Simulation summary

Crystal; Space group; Method; Result
C₈H₁₂CdN₁₀O₂; Cc; r²SCAN+rVV10; "stiffness matrix element C44 12.7 GPa; stiffness matrix element C55 3.5 GPa; stiffness matrix element C66 9.8 GPa; stiffness matrix element C15 0.5 GPa; stiffness matrix element C25 3.6 GPa; stiffness matrix element C35 3.1 GPa"
Ag₂SiTeS₄; P1; r²SCAN+rVV10; "stiffness matrix element C11 87.0 GPa; stiffness matrix element C12 48.9 GPa; stiffness matrix element C13 42.5 GPa; stiffness matrix element C22 65.8 GPa; stiffness matrix element C23 34.5 GPa; stiffness matrix element C33 44.8 GPa"
K(H2SeO3)(HSeO3); P21/c; r²SCAN+rVV10; "stiffness matrix element C11 37.2 GPa; stiffness matrix element C12 18.5 GPa; stiffness matrix element C13 15.8 GPa; stiffness matrix element C22 52.8 GPa; stiffness matrix element C23 8.6 GPa; stiffness matrix element C33 32.9 GPa"
MnFeAl₂; Cmmm; DFT (r2SCAN); "stiffness matrix element C11 283 GPa; stiffness matrix element C12 85.9 GPa; stiffness matrix element C13 9.0 GPa; stiffness matrix element C22 165 GPa; stiffness matrix element C23 83.3 GPa; stiffness matrix element C33 276 GPa"
Ti₃CuGa₃; C2/m; DFT (r2SCAN); "stiffness matrix element C11 198 GPa; stiffness matrix element C12 92.4 GPa; stiffness matrix element C13 90.4 GPa; stiffness matrix element C22 153 GPa; stiffness matrix element C23 107 GPa; stiffness matrix element C33 208 GPa"
C₁₃H₂₁NO₃; P2₁; r²SCAN+rVV10; stiffness matrix element C46 4.0 GPa
YCoRuB₂; I4̄m2; DFT (r2SCAN); "stiffness matrix element C11 316 GPa; stiffness matrix element C12 97.6 GPa; stiffness matrix element C13 57.8 GPa; stiffness matrix element C33 196 GPa; stiffness matrix element C44 55.8 GPa; stiffness matrix element C66 146 GPa"
Y₃RuGa; Fmmm; DFT (r2SCAN); "stiffness matrix element C11 171 GPa; stiffness matrix element C12 34.4 GPa; stiffness matrix element C13 32.8 GPa; stiffness matrix element C22 97.6 GPa; stiffness matrix element C23 41.2 GPa; stiffness matrix element C33 129 GPa"